Simulation summary

[r²SCAN+rVV10] tetragonal (P4mm) KNbO3(001) sandwiched between short-circuited Ag(001) electrodes, 16 cation planes thick, ending in NbO2 below and KO above, fcc Ag strained to fit the film, abrupt single-domain model, polarized toward the top interface, at the interface that the polarization points toward (remark: not checked against measurements): areal density of contacts from the film's K to the electrode's Ag = 31.7 per nm², shortest length of contacts from the film's K to the electrode's Ag = 3.07 Å, mean length of contacts from the film's K to the electrode's Ag = 3.77 Å